Calculated properties

DFT-r2SCAN gives Ca3Au4In2 in #12 a ρλ along the worst axis of 31.5 ×10⁻¹⁶ Ω m².
DFT-r2SCAN gives Rh14IrZn in #38 a ρλ along the worst axis of 9.68 ×10⁻¹⁶ Ω m².